Computed values

Crystal & System & Functional & Remark & Result \\
\hline
Hf$_{0.5}$Zr$_{0.5}$O$_2$ (orthorhombic, (100) orientation) on SiO$_2$ (amorphous) & Zr atom (bonded to 6 O at 2.05 to 2.22 Å and 1 Cl at 2.40 Å; bonded to the added Cl; 1.7 Å into the orthorhombic Hf0.5Zr0.5O2 from the interface) at an O vacancy with added Cl (charge +1; 0.6 Å into the orthorhombic Hf0.5Zr0.5O2 from the interface) in a stack & PBEsol ΔSCF on HSE06 geometries & atoms' shifts narrowly missed their lab check; one small model of the interface; the alloy is an ordered stand-in & core-level Zr 3d binding-energy shift (relative to the mean line inside the orthorhombic Hf0.5Zr0.5O2 without the defect) 0.05 eV; initial-state part of the Zr 3d shift (relative to the mean line inside the orthorhombic Hf0.5Zr0.5O2 without the defect) 0.03 eV; final-state (screening) part of the Zr 3d shift (relative to the mean line inside the orthorhombic Hf0.5Zr0.5O2 without the defect) 0.02 eV \\
non-crystalline ZrO$_2$ layer over a non-crystalline Al$_2$O$_3$ underlayer & Zr atom (bonded to 7 O at 2.08 to 2.23 Å; 2.2 Å from the defect's centre; 4.0 Å into the amorphous ZrO2 from the interface) at an O vacancy (charge +2; 4.1 Å into the amorphous ZrO2 from the interface) in a stack & r2SCAN ΔSCF on HSE06 geometries & atoms' shifts narrowly missed their lab check; one small model of the interface; includes a wider rearrangement of the stack & core-level Zr 3d binding-energy shift (relative to the same atom without the defect) 0.49 eV \\